Computed values

G0W0@ωB97X-D3(BJ)//ωB97X-D3(BJ) gives gaseous MoMeF (name: fluoro(methyl)molybdenum) (remark: not checked against measurements) a negative of the energy of occupied level 7 relative to vacuum, counted from the highest, degenerate levels grouped of 13.7 eV, a negative of the energy of occupied level 8 relative to vacuum, counted from the highest, degenerate levels grouped of 14.0 eV, a negative of the energy of occupied level 9 relative to vacuum, counted from the highest, degenerate levels grouped of 14.0 eV, a negative of the energy of occupied level 10 relative to vacuum, counted from the highest, degenerate levels grouped of 14.0 eV, a negative of the energy of occupied level 11 relative to vacuum, counted from the highest, degenerate levels grouped of 14.2 eV and a negative of the energy of occupied level 12 relative to vacuum, counted from the highest, degenerate levels grouped of 14.4 eV.
G0W0@ωB97X-D3(BJ)//ωB97X-D3(BJ) gives gaseous Mo(C2H4) (name: (ethylene)molybdenum) (remark: not checked against measurements) a negative of the energy of occupied level 7 relative to vacuum, counted from the highest, degenerate levels grouped of 13.6 eV, a negative of the energy of occupied level 8 relative to vacuum, counted from the highest, degenerate levels grouped of 14.8 eV, a negative of the energy of occupied level 9 relative to vacuum, counted from the highest, degenerate levels grouped of 18.5 eV and a negative of the energy of occupied level 10 relative to vacuum, counted from the highest, degenerate levels grouped of 22.7 eV.
G0W0@ωB97X-D3(BJ)//ωB97X-D3(BJ) predicts that gaseous Zr(SiH3)Cl3 (name: trichloro(silyl)zirconium) (remark: not checked against measurements) has a negative of the energy of occupied level 7 relative to vacuum, counted from the highest, degenerate levels grouped of 13.5 eV, a negative of the energy of occupied level 8 relative to vacuum, counted from the highest, degenerate levels grouped of 13.8 eV, a negative of the energy of occupied level 9 relative to vacuum, counted from the highest, degenerate levels grouped of 17.7 eV, a negative of the energy of occupied level 10 relative to vacuum, counted from the highest, degenerate levels grouped of 24.8 eV and a negative of the energy of occupied level 11 relative to vacuum, counted from the highest, degenerate levels grouped of 38.5 eV.
G0W0@ωB97X-D3(BJ)//ωB97X-D3(BJ) gives gaseous IrO2 (name: iridium dioxide) (remark: not checked against measurements) a negative of the energy of occupied level 7 relative to vacuum, counted from the highest, degenerate levels grouped of 16.4 eV, a negative of the energy of occupied level 8 relative to vacuum, counted from the highest, degenerate levels grouped of 16.7 eV, a negative of the energy of occupied level 9 relative to vacuum, counted from the highest, degenerate levels grouped of 28.6 eV and a negative of the energy of occupied level 10 relative to vacuum, counted from the highest, degenerate levels grouped of 31.0 eV.
G0W0@ωB97X-D3(BJ)//ωB97X-D3(BJ) predicts that gaseous i-Si4H10 (name: isotetrasilane) has a negative of the energy of occupied level 7 relative to vacuum, counted from the highest, degenerate levels grouped of 17.9 eV and a negative of the energy of occupied level 8 relative to vacuum, counted from the highest, degenerate levels grouped of 19.1 eV.
G0W0@ωB97X-D3(BJ)//ωB97X-D3(BJ) predicts that gaseous Zr(OMe)4(CO) (name: carbonyltetramethoxozirconium) (remark: not checked against measurements) has a negative of the energy of occupied level 7 relative to vacuum, counted from the highest, degenerate levels grouped of 14.9 eV, a negative of the energy of occupied level 8 relative to vacuum, counted from the highest, degenerate levels grouped of 15.1 eV, a negative of the energy of occupied level 9 relative to vacuum, counted from the highest, degenerate levels grouped of 15.2 eV, a negative of the energy of occupied level 10 relative to vacuum, counted from the highest, degenerate levels grouped of 15.2 eV, a negative of the energy of occupied level 11 relative to vacuum, counted from the highest, degenerate levels grouped of 15.5 eV and a negative of the energy of occupied level 12 relative to vacuum, counted from the highest, degenerate levels grouped of 17.0 eV.
G0W0@ωB97X-D3(BJ)//ωB97X-D3(BJ) gives gaseous TaCl2(OH) (name: dichloro(hydroxo)tantalum) (remark: not checked against measurements; a ground state's spin is unsure; spin-contaminated) a negative of the energy of occupied level 7 relative to vacuum, counted from the highest, degenerate levels grouped of 14.2 eV, a negative of the energy of occupied level 8 relative to vacuum, counted from the highest, degenerate levels grouped of 18.8 eV, a negative of the energy of occupied level 9 relative to vacuum, counted from the highest, degenerate levels grouped of 24.9 eV and a negative of the energy of occupied level 10 relative to vacuum, counted from the highest, degenerate levels grouped of 31.6 eV.
G0W0@ωB97X-D3(BJ)//ωB97X-D3(BJ) gives gaseous InHBr (name: bromohydridoindium) (remark: not checked against measurements) a negative of the energy of occupied level 7 relative to vacuum, counted from the highest, degenerate levels grouped of 23.3 eV, a negative of the energy of occupied level 8 relative to vacuum, counted from the highest, degenerate levels grouped of 25.1 eV and a negative of the energy of occupied level 9 relative to vacuum, counted from the highest, degenerate levels grouped of 25.3 eV.